{"compound": "SiGeO4", "space_group": "P2221", "system": "2 + 2 superlattice", "method": "MS0", "conduction-band effective mass [m_0]": 0.58}
{"compound": "AuTiGeSi", "space_group": "P4/nmm", "method": "PET-MAD-S 1.6 (machine-learned potential)", "highest zone-center phonon frequency of the computed cell [cm-1]": 284.8}
{"compound": "FeCo4Pd3", "space_group": "I4/mmm", "method": "MACE-MPA-0 (machine-learned potential)", "volume [Å^3/atom]": 13.0}
{"compound": "LiCuAl2Se4 (lithium copper aluminum selenide)", "space_group": "I-4", "method": "HSE06", "hole effective mass (harmonic mean over directions) [m_0]": 0.658}
{"compound": "MnCoPt2", "space_group": "P4/mmm", "method": "PBEsol", "remark": "not the ground state; doubtful", "E_MCA (positive: easy axis, negative: easy plane) [meV atom⁻¹]": 0.531, "magnetocrystalline anisotropy energy density (positive for an easy axis) [MJ/m³]": 6.415}
{"compound": "Nb4C3 (niobium carbide)", "space_group": "R-3m", "method": "HSE06", "DOS within ~0.4 eV of E_F [states/eV per atom]": 0.240}
{"compound": "Sr2Ni4GaGe (strontium nickel gallium germanide)", "space_group": "P2_1/m", "system": "(2,2) superlattice", "method": "r2SCAN", "volume [Å^3/atom]": 19.2}
{"compound": "U2CuNiP4 (uranium copper nickel phosphide)", "space_group": "P-4m2", "system": "(1,1) superlattice", "method": "PET-OMat-S (machine-learned potential)", "Debye temperature from elastic wave velocities [K]": 368.8}
{"compound": "RbO", "space_group": "Cmce", "method": "rSCAN", "remark": "doubtful: it includes the strain energy of another functional's geometry", "formation energy [eV/atom]": -1.13, "experimental value": "Rb2O2 (Immm): formation enthalpy -472 kJ/mol (298 K)"}
{"compound": "intermetallic Sr2AgPdAu8", "space_group": "P-6m2", "system": "(2,2) superlattice", "method": "PBEsol", "formation energy [eV/atom]": -0.44}
{"compound": "NiIr2Si2 (nickel iridium silicide)", "space_group": "P-3m1", "method": "PBEsol", "DOS within ~0.4 eV of E_F [states/eV per atom]": 0.455}
{"compound": "UAsS", "space_group": "P4/nmm", "method": "LDA", "remark": "doubtful: it includes the strain energy of another functional's geometry", "formation energy [eV/atom]": -1.15}
{"compound": "AgCdInS3", "space_group": "Cm", "method": "LAK", "remark": "doubtful: it includes the strain energy of another functional's geometry", "formation energy [eV/atom]": -0.78}
{"compound": "ordered Ni2Al0.5Ga0.5SiGe2", "space_group": "P1", "system": "(2,2) superlattice", "method": "r2SCAN", "DOS within ~0.4 eV of E_F [states/eV per atom]": 0.226}
{"compound": "ordered HgSe0.5S0.5", "space_group": "P-4m2", "system": "(1,1) superlattice", "method": "CHGNet 0.3.0 (machine-learned potential)", "G_VRH [GPa]": 5.40, "VRH-averaged elastic modulus E [GPa]": 15.58, "ν_H": 0.442, "longitudinal acoustic velocity (polycrystalline average) [km/s]": 2.637, "isotropic aggregate V_S [km/s]": 0.854, "Debye temperature from elastic wave velocities [K]": 94.52}
{"compound": "cerium disulfide", "space_group": "Fm-3m", "method": "r2SCAN", "median photon energy hν for optical transitions [eV]": 2.430}